Simulation summary

Within DFT (PBE), cubic Na3ScI6 (Fm-3m, #225) (under 3 GPa) is found to have an a of 11.36 Å, a ρ of 3.969 g/cm³, a nearest-neighbor distance averaged over all atoms of 3.046 Å, a distance from sodium to the closest atom in its first coordination shell of 2.886 Å, a maximum first-shell Na–neighbour separation r_max of 4.016 Å and a relative volume change of -13.83 %.